When the Mg-La-Ga compound MgLaGa in P-62m, #189 is calculated with GGA-PBEsol, the D(E) averaged from about 0.4 eV below to about 0.4 eV above EF is 0.499 states/eV per atom. We ran HSE06@PBE on a (11-20)-oriented surface of gallium aluminum antimonide (GaAlSb2) in R3m, #160 (t_film = 6.6 Å) and found that its electron affinity χ is 4.46 eV. We ran GGA-PBE on a C(N) center (next to 2 In and 4 Sc) in scandium indium nitride (ScInN2) in P4/mmm, #123 (sublattice concentration 1/16) and found that its unit-cell parameter a is 3.268 Å, its cell length c is 4.634 Å, its mean dopant–neighbour distance over the 6 closest atoms is 2.310 Å and its lattice volume change on a per-atom basis is 0.533 %. We ran GGA-PBEsol on a (110)-oriented surface of vanadium nickel silicide (VNiSi) in F-43m, #216 (t_film = 5.7 Å) and found that its total magnetic moment per atom is 0.08 μB/atom.